Ba2 Zn1 in I4/mmm, no. 139 / r²SCAN+rVV10, from the optical spectrum / conduction-electron plasma energy 3.59 eV
Nb1 O6 Sb1 Ti1 in P21/c, no. 14 / r²SCAN with independent particles and HSE06's gap, at long wavelengths / independent-particle birefringence Δn in the long-wavelength limit 0.113 / index of refraction n(λ → ∞) at the independent-particle level 2.34
Sr3UO6 in P21/c, temperature: 300 / Boltzmann equation in r²SCAN / average κL at 300 K (BTE, r2SCAN) 1.45 W m⁻¹ K⁻¹
Al1 Au1 Th1 in P-62m, no. 189 / r²SCAN / total magnetic moment per atom 0.00 Bohr magnetons per atom